Computed values

At the PBEsol-1/2 level, Y4N2S3 (space group No. 12) shows a direct–fundamental bandgap difference ΔEg (PBEsol-1/2) of 0.05 eV.
At the PBEsol-1/2 level, BeTe (beryllium telluride) (space group No. 216) shows a direct–fundamental bandgap difference ΔEg (PBEsol-1/2) of 1.33 eV.